| formula | system | theory | remark | estimated residual outward kinetic energy of AlH₄ after escape, for a recoil energy of 6.872 eV [eV] |
|---|---|---|---|---|
| aluminum (111) (clean starting surface, added hydrogen coverage 10.9 nm⁻²) | recoil ejection of AlH from the surface, outward normal recoil direction for the entire AlH unit, held by 3 Al-Al and 3 Al-H bonds to the surface, Al 1.58 Å below the uppermost atom, 0.83 nm² slab at 0 K | r2SCAN molecular dynamics | not checked against measurements | 3.09 |